NbSe2 (niobium(IV) selenide), selenium-site phosphorus (P_Se) in a sheet, under +0.5% of biaxial strain in its plane, 7.14% P by LDA (remark: doubtful: the average over energy may be far from the value at the Fermi level itself, and can even change the other way) => density of states within about 0.4 eV of the Fermi level 0.534 states/eV per atom
Hf3Co2Si3 (hafnium cobalt silicide) (space group Cmcm, no. 63) by optB88-vdW => density of states within about 0.4 eV of the Fermi level 0.718 states/eV per atom
Ru-Pt-Cu-Al compound RuPtCu2Al8 (space group C222, no. 21), neutral aluminum vacancy (V_Al) (next to 11 Al, 2 Cu and 2 Pt), 36-atom cell by rSCAN => density of states within about 0.4 eV of the Fermi level 0.389 states/eV per atom
PtS3TeTi, freestanding sheet by r²SCAN (remark: doubtful) => density of states within about 0.4 eV of the Fermi level 0.236 states/eV per atom
C2Ge2Si3Sn (space group P3m1, no. 156), neutral germanium vacancy (V_Ge) (site 1 of 2), 32-atom cell by GFN1-xTB (tight binding) => density of states within about 0.4 eV of the Fermi level 0.207 states/eV per atom
Remeika phase Co4La3Sn13, neutral tin on the cobalt site (Sn_Co), 40-atom cell by PBEsol => density of states within about 0.4 eV of the Fermi level 0.454 states/eV per atom
B2 NiAl (space group Pm-3m), Ge substituting for Al, 1 in 16 by PBE => density of states within about 0.4 eV of the Fermi level 0.420 states/eV per atom
Al-Cu compound Al2Cu (space group Immm, no. 71), aluminum-site gallium (Ga_Al), 1 in 18 by LDA => density of states within about 0.4 eV of the Fermi level 0.337 states/eV per atom
VHf2NbC4 (space group Pmmm), N substituting for C (next to 4 Hf and 2 V), 25% N by r²SCAN => density of states within about 0.4 eV of the Fermi level 0.462 states/eV per atom
HfWO4 (hafnium tungsten oxide) (space group P-1, no. 2) by PBE => density of states within about 0.4 eV of the Fermi level 0.472 states/eV per atom
RuZrTiN3 (ruthenium zirconium titanium nitride) (space group P3m1, no. 156), nitrogen-site sulfur (S_N) (next to 3 Ru and 3 Ti), 16.7% S by PBE => density of states within about 0.4 eV of the Fermi level 0.350 states/eV per atom
Hf3Ta2C5 (space group Immm), B substituting for C (next to 2 Hf and 4 Ta), 10% B by PBEsol => density of states within about 0.4 eV of the Fermi level 0.236 states/eV per atom
Ta2PdS6 (tantalum palladium sulfide) (space group C2/m, no. 12) by PBE+D3(BJ) => density of states within about 0.4 eV of the Fermi level 0.140 states/eV per atom
CoTe (cobalt monotelluride) (space group P6_3/mmc, no. 194), (11-20) slab, 7.9 Å film by PBE => density of states within about 0.4 eV of the Fermi level 0.961 states/eV per atom
GeSi2Sn (space group P3m1, no. 156), neutral tin on the germanium site (Sn_Ge), 36-atom cell by optB88-vdW => density of states within about 0.4 eV of the Fermi level 0.073 states/eV per atom
GeSSe (space group P-3m1, no. 164), germanium-site indium (In_Ge) (next to 6 Se), 4.17% In by PBE+D3(BJ) => density of states within about 0.4 eV of the Fermi level 0.237 states/eV per atom